Calculated properties

Sc4RhGa12 [Im-3m] by r²SCAN → L* 79, a* (CIELAB colour) 0.00, colour coordinate b* 2, CIELAB chroma C* 2